Calculated properties

DFT-r2SCAN predicts that O₄SbY [P2₁/c] has a volume of 12.7 Å³/atom.
DFT-r2SCAN predicts that Na3InF6 [P21/c] has a volume of 13.3 Å³/atom.
DFT-PBEsol predicts that α-AsRh₂ has a volume of 15.1 Å³/atom.
r2SCAN+D4 predicts that Hg3P8 [P-3m1] has a volume of 26.0 Å³/atom.
r2SCAN+rVV10 gives In₃Se₂Te₂ [C2/m] a volume of 27.8 Å³/atom.
r2SCAN+rVV10 predicts that As₃SbSn₂Zn₂ [C2] has a volume of 26.4 Å³/atom.
r2SCANh predicts that B₂CaHfO₆ [R-3] has a volume of 11.2 Å³/atom.
r2SCAN+rVV10 gives La4Te3S [R-3m] a volume of 31.5 Å³/atom.